## diamond cubic Si, Au_Si–C_i, charge -2, spin 1/2, about Cs symmetry, nucleus: Si with 1 C at 1.86 Å, 3 Si at 2.30 to 2.49 Å and 1 Au at 2.42 Å, 1.86 Å from the atom with the most spin
DD-PBE0 on HSE06 geometries results
remark: another electronic state than HSE06's; the isotropic part lacks core polarization
²⁹Si isotropic hyperfine coupling constant: 21.7 MHz
silicon-29 dipolar hyperfine coupling constant (A∥ − A_iso)/2: 0.18 MHz